Compound  Space group  Case  Method  Remark  Result  measured
InFe2GaO6  P-3m1  -  DFT (PBE)  -  lattice constant a 3.288 angstrom; c-axis length 12.20 angstrom; ρ 5.704 g/cm^3; average nearest-neighbour interatomic distance 2.002 angstrom; distance from gallium to the closest atom in its first coordination shell 2.116 angstrom; d_max from Ga to its first coordination shell 2.116 angstrom  -
MoReS2Se2  P3m1  -  DFT (LDA)  -  calculated E_gap 0.0 eV  -
tin selenide (SnSe2)  -  sheet, on the lattice of SnS2  PET-OMAD-S (machine-learned potential)  without LO-TO splitting  ω_max(Γ) 271 cm⁻¹  -
P  -  sheet, +0.8% biaxial strain in its plane  SevenNet-l3i5 (machine-learned potential)  -  total energy per atom referenced to zero strain 0.946 meV per atom; mean in-plane 2D stress (positive = tensile) 0.492 N/m  -
WTiS2Se2  P3m1, No. 156  -  DFT (PBE)  -  density of states within about 0.2 eV of the Fermi energy 0.320 states/eV per atom  -
InBAlN3  P21, No. 4  -3.6% uniaxial strain along [010], other dimensions held  MACE-MPA-0 (machine-learned potential)  -  total energy per atom referenced to zero strain 12.12 meV per atom; σ (uniaxial, tension positive) -11.22 GPa  -
TiAgAl2 intermetallic  Fm-3m, No. 225  -  EAM (force field)  without LO-TO splitting  ω_max(Γ) 225 cm⁻¹  -
Al2TeI2  -  sheet  DFT (LDA)  -  average nearest-neighbour interatomic distance 2.875 angstrom; thickness between the outermost atoms 6.686 angstrom; lattice constant a 4.065 angstrom; average distance from the Al site to its 6 nearest neighbors 2.882 angstrom  -
scandium yttrium nitride (Sc6YN7)  R-3m, No. 166  -  DFT (LDA)  -  mean atomic volume 11 A^3/atom  -
TlAlPAs  Pmn21, No. 31  -  TPSS  doubtful: it includes the strain energy of another functional's geometry  ΔEf -0.1 eV atom⁻¹  -
Mn3Pt  P63/mmc  +1.5% uniaxial strain along [1-100]  DFT (r2SCAN)  doubtful: it includes the strain energy of another functional's geometry  total energy per atom referenced to zero strain -2.471 meV per atom  -
ordered SrHf0.5Zr0.5O3  I4/m, No. 87  -0.8% biaxial strain in the (001) plane  DFT (PBEsol)  -  total energy per atom referenced to zero strain 1.838 meV per atom; mean in-plane stress σ∥ (positive = tensile) -2.485 GPa  -
lanthanum scandium aluminum oxide (La2ScAl3O9)  Cmmm, No. 65  -  DFT (r2SCAN)  -  ΔEf -3.4 eV atom⁻¹  -
rubidium manganese nickel oxide (Rb2Mn2NiO4)  C2/c, No. 15  -  PBE+U  -  lattice constant a 15.51 angstrom; b 6.833 angstrom; c-axis length 5.896 angstrom; conventional unit cell angle β 101.9 deg  -
ordered Hf0.5Zr0.5O2  Cmmm, No. 65  +1.5% biaxial strain in the (001) plane, other dimensions held  GLLB-SC  doubtful  mh* (harmonic average over directions) 2.105 mₑ  -
InCuOTe  Pmm2  -  MS2  -  density of states within about 0.2 eV of the Fermi energy 0.298 states/eV per atom; mean magnitude of the group velocity on the Fermi surface 4.407 10⁵ m/s  -
SnSi7C8  P3m1  -3% uniaxial strain along [0001]  GFN1-xTB (tight binding)  -  total energy per atom referenced to zero strain 13.78 meV per atom; σ (uniaxial, tension positive) -12.85 GPa  -
ordered Mg0.5Zn0.5O  R-3m, No. 166  -  DFT (r2SCAN)  -  calculated E_gap 3.6 eV  Mg0.5Zn0.5O (alloy): band gap 4.5 eV (film, metastable solid solution)
gallium carbide (Ga4C)  R-3m, No. 166  -  DFT (LDA)  -  calculated E_gap 0.0 eV  -
In4Ga2As3Sb3  Amm2, No. 38  -  PBE+D4  -  calculated E_gap 0.0 eV  -
Ru2IrAg  Pmm2  -  PET-OMAD-S (machine-learned potential)  -  polycrystalline shear modulus in the Voigt-Reuss-Hill approximation 96.10 GPa; VRH Young's modulus 256.6 GPa; polycrystalline Poisson's ratio ν (Hill average) 0.335; polycrystalline longitudinal sound velocity 5.148 km/s; polycrystalline transverse sound velocity 2.563 km/s; Debye temperature from elastic wave velocities 353.1 K  -
platinum telluride (PtTe2)  -  sheet  DFT (LDA)  -  electron affinity χ 4.1 eV  -
ordered Sn0.5Ge0.5Sb2S4  -  sheet  HSE06@PBE  doubtful: the step to a band edge, which was taken from another method's bands, may not hold here  calculated E_gap 0.4 eV  -
barium tin fluoride (BaSnF4)  P21, No. 4  -  DFT (PBEsol)  -  CBM effective mass 0.96 mₑ  -